Simulation summary

wurtzite-type ZnO with cadmium substituted on 25% of the cation sites, ε = -2% (biaxial), (0001) film, Zn36Cd12O48 SQS supercell, collective wurtzite-to-wurtzite inversion via the layered-hexagonal geometry | r²SCAN (remark: not checked against measurements) | switching barrier: 298.3 meV per formula unit | energy of the reversed state relative to the start, with the dopants left in place: 0.9 meV per formula unit | spontaneous polarization (half the charge switched along c): 87.6 μC/cm²
Be-Ti co-doped wurtzite AlN with 12.5% Be and 12.5% Ti on the cation sites, zero stress, single Al36Be6Ti6N48 SQS, lowest-energy unconstrained switching path found, 48 f.u. reversed | r2SCAN+rVV10 (remark: not checked against measurements) | switching barrier: 67.4 meV per formula unit
wurtzite-structure Zn0.67Mg0.33O with 4.17% cation-site occupancy by indium and 2.08% charge-compensating metal-site vacancies, zero stress, single Zn29Mg16In2O48 SQS, lowest-energy unconstrained switching path found, 48 f.u. reversed | PBEsol (remark: not checked against measurements) | switching barrier: 32.4 meV per formula unit
Na-Ga co-doped wurtzite ZnO with 8.33% Na and 8.33% Ga on the cation sites, zero stress, single Zn40Na4Ga4O48 SQS, lowest-energy unconstrained switching path found, 48 f.u. reversed | r2SCAN+rVV10 (remark: not checked against measurements) | switching barrier: 53.0 meV per formula unit